Computed values

## CoSc2O (R-3m), -3% uniaxial strain along [0001]
r2SCAN+rVV10 results
density of states within about 0.2 eV of the Fermi energy: 0.649 states/eV per atom
average band velocity magnitude at EF: 3.286 10⁵ m/s
strain energy Es: 7.988 meV/atom
uniaxial stress σ (positive in tension): -6.450 GPa

## intermetallic Sr₂IrRhZn₄ (Amm2), with the lattice vectors of Ca₂IrRhZn₄
DFT-r2SCAN results
density of states within about 0.2 eV of the Fermi energy: 0.463 states/eV per atom

## V₂FeTeS₅ (Cm)
vdW-DF2 results
density of states within about 0.2 eV of the Fermi energy: 0.533 states/eV per atom
spin polarisation of the electronic states near the Fermi level: -54.64 %
largest single-site spin moment (m_max): 2.140 Bohr magnetons

## GeSi₄C (Imm2)
AM05 results
density of states within about 0.2 eV of the Fermi energy: 0.030 states/eV per atom

## intermetallic V₇Co (Pm3̄)
DFT-r2SCAN results
density of states within about 0.2 eV of the Fermi energy: 1.116 states/eV per atom

## cobalt zirconium silicide (Co₂ZrSi₂) (I4/mmm), uniaxially strained by -3% along [100]
DFT (LDA) results
density of states within about 0.2 eV of the Fermi energy: 0.456 states/eV per atom
strain energy Es: 10.13 meV/atom
uniaxial stress σ (positive in tension): -8.195 GPa

## intermetallic Co₃AgAl₄ (P4/mmm), at p = 3 GPa
DFT-HSE06 results
remark: doubtful: the k-mesh, or the interpolation on it, may be too coarse
density of states within about 0.2 eV of the Fermi energy: 0.268 states/eV per atom

## magnesium hafnium nitride (MgHf₄N₅) (Immm), with the lattice vectors of MgTi₄N₅
r2SCAN+SOC results
density of states within about 0.2 eV of the Fermi energy: 0.177 states/eV per atom

## rock salt TaC, uniaxially strained by -0.8% along [110]
DFT-r2SCAN results
density of states within about 0.2 eV of the Fermi energy: 0.294 states/eV per atom
average band velocity magnitude at EF: 10.18 10⁵ m/s
strain energy Es: 1.225 meV/atom
uniaxial stress σ (positive in tension): -4.504 GPa

## intermetallic WMoRu₅Ag (Amm2)
DFT-PBEsol results
remark: doubtful: the average over energy may be far from the value at the Fermi level itself, and can even change the other way
density of states within about 0.2 eV of the Fermi energy: 0.783 states/eV per atom

## intermetallic Hf₂CrZn (P4/mmm)
MS-PBEl results
density of states within about 0.2 eV of the Fermi energy: 1.001 states/eV per atom
average band velocity magnitude at EF: 3.033 10⁵ m/s

## Pd4ZnAg2 (Immm), on the lattice of Pd4Ag2Hg
DFT-r2SCAN results
density of states within about 0.2 eV of the Fermi energy: 0.557 states/eV per atom

## gold silver phosphide (Au₅AgP) (P4/mmm)
DFT-PBEsol results
density of states within about 0.2 eV of the Fermi energy: 0.326 states/eV per atom

## intermetallic CoNiCu₃ (Imm2), at p = 10 GPa
OFR2 results
density of states within about 0.2 eV of the Fermi energy: 0.713 states/eV per atom
spin polarisation of the electronic states near the Fermi level: -48.77 %
largest single-site spin moment (m_max): 1.640 Bohr magnetons

## SnSi₃CGe₃ (P3m1)
DFT-HSE06 results
density of states within about 0.2 eV of the Fermi energy: 0.016 states/eV per atom

## LuCrRh6 (P4/mmm)
DFT-PBEsol results
density of states within about 0.2 eV of the Fermi energy: 0.827 states/eV per atom
polycrystalline shear modulus in the Voigt-Reuss-Hill approximation: 127.8 GPa
E_Hill: 324.5 GPa
elastic stiffness coefficient c11: 367.1 GPa
elastic stiffness coefficient c12: 181.6 GPa
elastic stiffness coefficient c13: 166.6 GPa

## indium gallium phosphide (In₃GaP₄) (R3̄m), at p = 3 GPa
DFT-PBEsol results
remark: doubtful
density of states within about 0.2 eV of the Fermi energy: 0.459 states/eV per atom

## copper nickel oxide (CuNiO₂) (I4₁22), +2% equibiaxial strain in (100)
DFT-r2SCAN results
density of states within about 0.2 eV of the Fermi energy: 0.638 states/eV per atom
average in-plane stress (tensile positive): 4.278 GPa

## intermetallic TiFeNi₂ (I4/mmm), with the lattice vectors of TiFePt₂
WC results
remark: doubtful
density of states within about 0.2 eV of the Fermi energy: 0.904 states/eV per atom
average band velocity magnitude at EF: 2.842 10⁵ m/s
spin polarisation of the electronic states near the Fermi level: -53.04 %
largest single-site spin moment (m_max): 2.661 Bohr magnetons

## GeTe₂ (P6₃mc)
v2-sregTM results
density of states within about 0.2 eV of the Fermi energy: 0.576 states/eV per atom

## MnAl (P4/mmm), -1.5% uniaxial strain along [110]
DFT-PBEsol results
density of states within about 0.2 eV of the Fermi energy: 0.540 states/eV per atom
average band velocity magnitude at EF: 4.720 10⁵ m/s
spin polarisation of the electronic states near the Fermi level: -37.66 %
largest single-site spin moment (m_max): 2.258 Bohr magnetons
strain energy Es: 1.125 meV/atom
uniaxial stress σ (positive in tension): -2.084 GPa
measured: unstrained MnAl (τ, P4/mmm): ordered moment 1.94 μB (for Mn)

## intermetallic MnSn₂ (I4/mcm), uniaxially strained by +2.4% along [001]
DFT-PBEsol results
density of states within about 0.2 eV of the Fermi energy: 0.571 states/eV per atom
spin polarisation of the electronic states near the Fermi level: -31.53 %
largest single-site spin moment (m_max): 2.270 Bohr magnetons
MAE (positive for easy axis): -0.142 meV/atom
K_MCA (> 0 for an easy axis): -1.199 MJ/m³
M_orb for the most magnetic atomic species: 0.037 Bohr magnetons
measured: unstrained MnSn2 (tetragonal, I4/mcm): ordered moment 2.3 μB (for Mn, neutron diffraction)

## scandium carbide (Sc₂C) (P3̄m1), -0.75% equibiaxial strain in (0001)
WC results
density of states within about 0.2 eV of the Fermi energy: 0.893 states/eV per atom
average band velocity magnitude at EF: 2.102 10⁵ m/s

## intermetallic MnRh (Pm3̄m)
MGGAC results
density of states within about 0.2 eV of the Fermi energy: 0.913 states/eV per atom
average band velocity magnitude at EF: 4.052 10⁵ m/s
spin polarisation of the electronic states near the Fermi level: 51.06 %
largest single-site spin moment (m_max): 3.856 Bohr magnetons
measured: MnRh (tetragonal CuAu (L1_0) type, P4/mmm): ordered moment 2.3 μB (for Mn, 77 K, neutron diffraction)